A neutral Sb vacancy in GaGeSb [P-3m1] (24-atom cell) was studied in MS-B86bl, where its density of states within about 0.4 eV of the Fermi level equals 0.153 states/eV per atom.
Within r2SCAN+D3(BJ)-ATM, the AgZnGa(11-20) surface [No. 156] (5.8 Å thick layer) is found to have a work function of 4.08 eV.